* pseudomorphic Re film on Pt(100): GGA-PBEsol (remark: the same calculation in r2SCAN+rVV10 missed its lab check on wetting) formation energy per atom of monolayer 1 relative to the unstrained bulk metal (negative = wetting) 0.92 eV, differential formation energy per atom of monolayer 2 (reference: unstrained bulk metal) -0.25 eV, differential formation energy per atom of monolayer 3 (reference: unstrained bulk metal) 0.02 eV, energy per unit area to cover the bare substrate with one monolayer taken from the bulk metal 1.93 J m⁻², first-layer binding energy per atom with respect to isolated gas-phase atoms (positive if bound) 7.86 eV, burial energy per atom of the first monolayer, below the substrate's top layer -1.56 eV